When a neutral Ge vacancy (VGe) (site 3 of 4) in triclinic PbSiGe2 (P1) (32-atom supercell, referenced to the pure elements) is calculated with DFT (r2SCAN), the E_f is 1.6 eV.
When substitutional B on the C site (B(C)) (next to 6 V) in cubic V3WC4 (Pm-3m) (12.5% B-doped) is calculated with DFT (PBEsol), the D(E) averaged from about 0.4 eV below to about 0.4 eV above E_F is 0.494 states/eV per atom.